compound; space group; theory; CIELAB lightness; redness (a*); b*; chroma in the CIE L*a*b* colour space
Pd₄BaAs₂; Cmmm, orthorhombic; r2SCAN; 73; -1; 2; 2
Nb₂TaTi; P4/mmm, tetragonal; r2SCAN; 75; 5; 0.00; 5